First-principles data

[r²SCAN] amorphous Ga-Zn-O with Ga:Zn = 5:1, O atom (bonded to 3 Ga; 2.58 Å from the defect) at interstitial H (charge -1; as H on metal; nearest metals Zn at 1.7 Å, Ga at 1.7 Å, Ga at 2.6 Å, Ga at 2.6 Å and Ga at 3.3 Å) (remark: not checked against measurements; a learned potential made the glass; usually not the lowest form at this charge; without the cell's charged background, about 0.2 eV higher per unit of positive charge; with the core hole its sign may differ): initial-state O 1s binding-energy shift (relative to its element's mean in the defect-free film) = 0.36 eV, initial-state O 1s binding-energy shift (relative to the same atom without the defect) = -0.16 eV
[r²SCAN] amorphous In-Zn oxide (In:Zn = 1:1), O atom (bonded to 3 In and 1 Zn; 3.74 Å from the defect) at interstitial H (charge +1; as a hydroxyl; nearest metals Zn at 2.2 Å, In at 2.6 Å, In at 2.7 Å, In at 2.7 Å and In at 2.9 Å) (remark: not checked against measurements; a learned potential made the glass; without the cell's charged background, about 0.2 eV higher per unit of positive charge; with the core hole its sign may differ): initial-state O 1s binding-energy shift (relative to its element's mean in the defect-free film) = 0.19 eV, initial-state O 1s binding-energy shift (relative to the same atom without the defect) = -0.04 eV
[r²SCAN] amorphous In-Zn-O with In:Zn = 1:2, O atom (bonded to 1 In and 4 Zn; to 1 In and 3 Zn without the defect; 3.80 Å from the defect) at an O vacancy (charge +2; the missing O was bonded to 2 In and 2 Zn; nearest metals In at 2.4 Å, Zn at 2.5 Å, Zn at 2.7 Å, In at 2.8 Å and Zn at 2.9 Å) (remark: not checked against measurements; a learned potential made the glass; includes a lasting rearrangement of the glass; without the cell's charged background, about 0.2 eV higher per unit of positive charge; with the core hole its sign may differ): initial-state O 1s binding-energy shift (relative to its element's mean in the defect-free film) = 0.32 eV, initial-state O 1s binding-energy shift (relative to the same atom without the defect) = 0.54 eV
[r²SCAN] amorphous In-Ga-Zn oxide (In:Ga:Zn = 3:1:1), O atom (of a hydroxyl; neighbours Zn at 1.96 Å (which has 4 O), Zn at 2.06 Å (4 O), In at 2.22 Å (6 O); H at 0.984 Å; 0.98 Å from the defect) at interstitial H (charge +1; as a hydroxyl; nearest metals Zn at 2.4 Å, Zn at 2.4 Å, In at 2.7 Å, In at 2.9 Å and Ga at 3.0 Å) (remark: not checked against measurements; a learned potential made the glass; without the cell's charged background, about 0.2 eV higher per unit of positive charge; with the core hole its sign may differ): initial-state O 1s binding-energy shift (relative to its element's mean in the defect-free film) = 0.80 eV, initial-state O 1s binding-energy shift (relative to the same atom without the defect) = 0.82 eV
[r²SCAN] amorphous Ga-Zn-O with Ga:Zn = 2:1, O atom (bonded to 2 Ga; 2.69 Å from the defect) at an O vacancy with one H 2.8 Å away (charge -1; as H on metal; the missing O was bonded to 2 Ga and 1 Zn; the metals nearest to the vacant site are Ga at 1.5 Å, Ga at 1.5 Å, Zn at 2.6 Å, Ga at 3.5 Å and Zn at 3.5 Å) (remark: not checked against measurements; a learned potential made the glass; metals trap two of the electrons; without the cell's charged background, about 0.2 eV higher per unit of positive charge; with the core hole its sign may differ): initial-state O 1s binding-energy shift (relative to its element's mean in the defect-free film) = -0.88 eV, initial-state O 1s binding-energy shift (relative to the same atom without the defect) = -0.11 eV
[r²SCAN] a-Ga₂O₃, O atom (bonded to 4 Ga; 3.97 Å from the defect) at interstitial H (charge +1; as a hydroxyl; nearest metals Ga at 2.4 Å, Ga at 2.5 Å, Ga at 2.5 Å, Ga at 2.6 Å and Ga at 3.0 Å) (remark: not checked against measurements; a learned potential made the glass; without the cell's charged background, about 0.2 eV higher per unit of positive charge; with the core hole its sign may differ): initial-state O 1s binding-energy shift (relative to its element's mean in the defect-free film) = 0.22 eV, initial-state O 1s binding-energy shift (relative to the same atom without the defect) = 0.04 eV
[r²SCAN] amorphous Ga-Zn-O with Ga:Zn = 1:2, O atom (bonded to 1 Ga and 2 Zn; 3.15 Å from the defect) at an O vacancy with one H 3.9 Å away (charge -1; as H on metal; the missing O was bonded to 1 Ga and 3 Zn; the metals nearest to the vacant site are Zn at 1.5 Å, Zn at 1.6 Å, Zn at 1.8 Å, Zn at 2.0 Å and Zn at 3.3 Å) (remark: not checked against measurements; a learned potential made the glass; metals trap two of the electrons, and in HSE06 such forms are almost never as stable as charge +1; without the cell's charged background, about 0.2 eV higher per unit of positive charge; with the core hole its sign may differ): initial-state O 1s binding-energy shift (relative to its element's mean in the defect-free film) = -0.35 eV, initial-state O 1s binding-energy shift (relative to the same atom without the defect) = 0.03 eV
[r²SCAN] amorphous In-Ga-O with In:Ga = 1:5, O atom (bonded to 3 Ga; 3.04 Å from the defect) at an O vacancy (charge 0; the missing O was bonded to 4 Ga; nearest metals Ga at 1.5 Å, Ga at 2.0 Å, Ga at 2.3 Å, Ga at 2.4 Å and Ga at 3.3 Å) (remark: not checked against measurements; a learned potential made the glass; with the core hole its sign may differ): initial-state O 1s binding-energy shift (relative to its element's mean in the defect-free film) = -0.41 eV, initial-state O 1s binding-energy shift (relative to the same atom without the defect) = -0.28 eV
[r²SCAN] amorphous InGaZnO_x (In/Ga/Zn molar ratio 3/2/1), O atom (bonded to 3 In and 1 Ga; 2.88 Å from the defect) at an O vacancy holding two H (charge 0; as two H on metals; the missing O was bonded to 1 In and 2 Ga; nearest metals Ga at 2.1 Å, In at 2.1 Å, Ga at 2.4 Å, Ga at 3.2 Å and In at 3.7 Å) (remark: not checked against measurements; a learned potential made the glass; with the core hole its sign may differ): initial-state O 1s binding-energy shift (relative to its element's mean in the defect-free film) = 0.58 eV, initial-state O 1s binding-energy shift (relative to the same atom without the defect) = 0.00 eV
[r²SCAN] amorphous In-Ga-O with In:Ga = 3:1, O atom (bonded to 3 In; 3.68 Å from the defect) at an O vacancy (charge +2; the missing O was bonded to 4 In; nearest metals In at 2.2 Å, In at 2.4 Å, In at 2.7 Å, In at 2.7 Å and In at 3.3 Å) (remark: not checked against measurements; a learned potential made the glass; includes a lasting rearrangement of the glass; without the cell's charged background, about 0.2 eV higher per unit of positive charge; with the core hole its sign may differ): initial-state O 1s binding-energy shift (relative to its element's mean in the defect-free film) = -0.05 eV, initial-state O 1s binding-energy shift (relative to the same atom without the defect) = -0.07 eV
[r²SCAN] amorphous In-Ga-O with In:Ga = 2:1, O atom (bonded to 4 In; 3.49 Å from the defect) at interstitial H (charge -1; as a hydroxyl; nearest metals In at 2.5 Å, In at 2.6 Å, In at 2.7 Å, Ga at 2.8 Å and Ga at 3.1 Å) (remark: not checked against measurements; a learned potential made the glass; metals trap two of the electrons, and in HSE06 such forms are almost never as stable as charge +1; includes a lasting rearrangement of the glass; without the cell's charged background, about 0.2 eV higher per unit of positive charge; with the core hole its sign may differ): initial-state O 1s binding-energy shift (relative to its element's mean in the defect-free film) = 0.57 eV, initial-state O 1s binding-energy shift (relative to the same atom without the defect) = 0.37 eV
[r²SCAN] amorphous InGaZnO_x (In/Ga/Zn molar ratio 1/4/1), O atom (bonded to 1 Ga and 2 Zn; to 2 Ga and 2 Zn without the defect; 2.79 Å from the defect) at interstitial H (charge -1; as a hydroxyl; nearest metals Ga at 2.3 Å, Ga at 2.5 Å, Ga at 2.5 Å, Ga at 2.9 Å and In at 3.3 Å) (remark: not checked against measurements; a learned potential made the glass; metals trap two of the electrons, and in HSE06 such forms are almost never as stable as charge +1; includes a lasting rearrangement of the glass; without the cell's charged background, about 0.2 eV higher per unit of positive charge; with the core hole its sign may differ): initial-state O 1s binding-energy shift (relative to its element's mean in the defect-free film) = -0.59 eV, initial-state O 1s binding-energy shift (relative to the same atom without the defect) = -0.35 eV
[r²SCAN] amorphous InGaZnO_x (In/Ga/Zn molar ratio 1/3/6), O atom (bonded to 1 Ga and 3 Zn; 3.81 Å from the defect) at an O vacancy with one H 3.6 Å away (charge -1; as H on metal; the missing O was bonded to 4 Zn; the metals nearest to the vacant site are Zn at 1.6 Å, In at 1.6 Å, Zn at 1.9 Å, Zn at 3.3 Å and Zn at 3.5 Å) (remark: not checked against measurements; a learned potential made the glass; metals trap two of the electrons, and in HSE06 such forms are almost never as stable as charge +1; without the cell's charged background, about 0.2 eV higher per unit of positive charge; with the core hole its sign may differ): initial-state O 1s binding-energy shift (relative to its element's mean in the defect-free film) = 0.39 eV, initial-state O 1s binding-energy shift (relative to the same atom without the defect) = 0.00 eV
[r²SCAN] amorphous InGaZnO_x (In/Ga/Zn molar ratio 2/3/1), O atom (neighbours Zn at 1.95 Å (which has 5 O), In at 2.10 Å (6 O), In at 2.22 Å (5 O), In at 2.35 Å (6 O); 2.48 Å from the defect) at interstitial H (charge -1; as H on metal; nearest metals In at 1.9 Å, In at 2.0 Å, Ga at 3.0 Å, Ga at 3.2 Å and In at 3.4 Å) (remark: not checked against measurements; a learned potential made the glass; the structure isn't a minimum in HSE06; usually not the lowest form at this charge; without the cell's charged background, about 0.2 eV higher per unit of positive charge; with the core hole its sign may differ): initial-state O 1s binding-energy shift (relative to its element's mean in the defect-free film) = -0.13 eV, initial-state O 1s binding-energy shift (relative to the same atom without the defect) = -0.62 eV
[r²SCAN] a-InGaZnO₄, O atom (bonded to 3 In and 1 Zn; 2.67 Å from the defect) at an O vacancy with one H 2.4 Å away (charge -1; as H on metal; the missing O was bonded to 3 In and 1 Ga; the metals nearest to the vacant site are Ga at 1.4 Å, In at 1.9 Å, In at 2.1 Å, In at 2.5 Å and Ga at 3.4 Å) (remark: not checked against measurements; a learned potential made the glass; it may ionize in a larger cell; metals trap two of the electrons, and in HSE06 such forms are almost never as stable as charge +1; without the cell's charged background, about 0.2 eV higher per unit of positive charge; with the core hole its sign may differ): initial-state O 1s binding-energy shift (relative to its element's mean in the defect-free film) = 0.25 eV, initial-state O 1s binding-energy shift (relative to the same atom without the defect) = 0.13 eV
[r²SCAN] amorphous In-Ga-O with In:Ga = 1:1, O atom (bonded to 2 In and 1 Ga; 2.29 Å from the defect) at an O vacancy holding two H (charge +2; as one H on metal and a hydroxyl; the missing O was bonded to 3 Ga; nearest metals Ga at 1.9 Å, Ga at 2.0 Å, Ga at 2.4 Å, In at 3.3 Å and Ga at 3.3 Å) (remark: not checked against measurements; a learned potential made the glass; without the cell's charged background, about 0.2 eV higher per unit of positive charge; with the core hole its sign may differ): initial-state O 1s binding-energy shift (relative to its element's mean in the defect-free film) = -0.10 eV, initial-state O 1s binding-energy shift (relative to the same atom without the defect) = 0.26 eV
[r²SCAN] amorphous InGaZnO_x (In/Ga/Zn molar ratio 2/1/3), O atom (bonded to 1 Ga and 2 Zn; 2.93 Å from the defect) at an O vacancy with one H 2.2 Å away (charge -1; as H on metal; the missing O was bonded to 1 Ga and 2 Zn; the metals nearest to the vacant site are In at 1.6 Å, In at 1.8 Å, Ga at 2.5 Å, Zn at 2.6 Å and Zn at 3.2 Å) (remark: not checked against measurements; a learned potential made the glass; the structure isn't a minimum in HSE06; metals trap two of the electrons, and in HSE06 such forms are almost never as stable as charge +1; includes a lasting rearrangement of the glass; without the cell's charged background, about 0.2 eV higher per unit of positive charge; with the core hole its sign may differ): initial-state O 1s binding-energy shift (relative to its element's mean in the defect-free film) = 0.02 eV, initial-state O 1s binding-energy shift (relative to the same atom without the defect) = -0.04 eV
[r²SCAN] amorphous InGaZnO_x (In/Ga/Zn molar ratio 2/1/1), O atom (bonded to 3 In; 2.80 Å from the defect) at an O vacancy holding two H (charge +2; as one H on metal and a hydroxyl; the missing O was bonded to 1 In, 2 Ga and 1 Zn; nearest metals Ga at 1.7 Å, Zn at 2.0 Å, In at 2.2 Å, Ga at 2.9 Å and In at 3.8 Å) (remark: not checked against measurements; a learned potential made the glass; without the cell's charged background, about 0.2 eV higher per unit of positive charge; with the core hole its sign may differ): initial-state O 1s binding-energy shift (relative to its element's mean in the defect-free film) = 0.17 eV, initial-state O 1s binding-energy shift (relative to the same atom without the defect) = 0.27 eV
[r²SCAN] amorphous In-Ga-O with In:Ga = 1:2, O atom (bonded to 1 In and 2 Ga; 2.91 Å from the defect) at an O vacancy (charge 0; the missing O was bonded to 2 In and 1 Ga; nearest metals Ga at 1.4 Å, In at 2.1 Å, In at 2.5 Å, Ga at 2.9 Å and Ga at 3.3 Å) (remark: not checked against measurements; a learned potential made the glass; with the core hole its sign may differ): initial-state O 1s binding-energy shift (relative to its element's mean in the defect-free film) = 0.10 eV, initial-state O 1s binding-energy shift (relative to the same atom without the defect) = 0.43 eV
[r²SCAN] amorphous In-Ga-Zn oxide (In:Ga:Zn = 4:1:1), O atom (bonded to 4 In; 3.28 Å from the defect) at an O vacancy holding one H (charge -1; as H on metal; the missing O was bonded to 3 In and 1 Zn; nearest metals In at 1.9 Å, Zn at 2.2 Å, In at 2.3 Å, In at 2.5 Å and Ga at 3.2 Å) (remark: not checked against measurements; a learned potential made the glass; it may ionize in a larger cell; metals trap two of the electrons, and in HSE06 such forms are almost never as stable as charge +1; without the cell's charged background, about 0.2 eV higher per unit of positive charge; with the core hole its sign may differ): initial-state O 1s binding-energy shift (relative to its element's mean in the defect-free film) = -0.12 eV, initial-state O 1s binding-energy shift (relative to the same atom without the defect) = -0.11 eV
[r²SCAN] amorphous In-Zn-O with In:Zn = 2:1, O atom (bonded to 3 In and 1 Zn; 3.37 Å from the defect) at an O vacancy holding one H (charge +1; as H on metal; the missing O was bonded to 2 In and 2 Zn; nearest metals Zn at 1.8 Å, Zn at 2.0 Å, In at 2.1 Å, In at 3.0 Å and In at 3.7 Å) (remark: not checked against measurements; a learned potential made the glass; includes a lasting rearrangement of the glass; without the cell's charged background, about 0.2 eV higher per unit of positive charge; with the core hole its sign may differ): initial-state O 1s binding-energy shift (relative to its element's mean in the defect-free film) = 0.39 eV, initial-state O 1s binding-energy shift (relative to the same atom without the defect) = 0.05 eV
[r²SCAN] amorphous InGaZnO_x (In/Ga/Zn molar ratio 1/2/1), O atom (bonded to 2 In and 2 Zn; 2.99 Å from the defect) at an O vacancy holding one H (charge +1; as H on metal; the missing O was bonded to 2 Ga and 1 Zn; nearest metals Ga at 1.7 Å, Zn at 2.2 Å, Ga at 2.9 Å, Ga at 3.0 Å and Zn at 3.3 Å) (remark: not checked against measurements; a learned potential made the glass; includes a lasting rearrangement of the glass; without the cell's charged background, about 0.2 eV higher per unit of positive charge; with the core hole its sign may differ): initial-state O 1s binding-energy shift (relative to its element's mean in the defect-free film) = -0.02 eV, initial-state O 1s binding-energy shift (relative to the same atom without the defect) = 0.18 eV
[r²SCAN] amorphous InGaZnO_x (In/Ga/Zn molar ratio 1/3/2), O atom (bonded to 1 In, 2 Ga and 1 Zn; 3.41 Å from the defect) at interstitial H (charge +1; as a hydroxyl; nearest metals Ga at 2.4 Å, Zn at 2.6 Å, Ga at 2.7 Å, Ga at 2.9 Å and Zn at 3.0 Å) (remark: not checked against measurements; a learned potential made the glass; without the cell's charged background, about 0.2 eV higher per unit of positive charge; with the core hole its sign may differ): initial-state O 1s binding-energy shift (relative to its element's mean in the defect-free film) = -0.03 eV, initial-state O 1s binding-energy shift (relative to the same atom without the defect) = 0.01 eV
[r²SCAN] amorphous InGaZnO_x (In/Ga/Zn molar ratio 2/1/2), O atom (bonded to 1 In, 1 Ga and 1 Zn; to 2 In, 1 Ga and 1 Zn without the defect; 2.38 Å from the defect) at an O vacancy (charge +2; the missing O was bonded to 2 In and 1 Zn; nearest metals In at 2.3 Å, Zn at 2.6 Å, Zn at 2.8 Å, In at 2.9 Å and Zn at 3.2 Å) (remark: not checked against measurements; a learned potential made the glass; without the cell's charged background, about 0.2 eV higher per unit of positive charge; with the core hole its sign may differ): initial-state O 1s binding-energy shift (relative to its element's mean in the defect-free film) = -0.13 eV, initial-state O 1s binding-energy shift (relative to the same atom without the defect) = -0.18 eV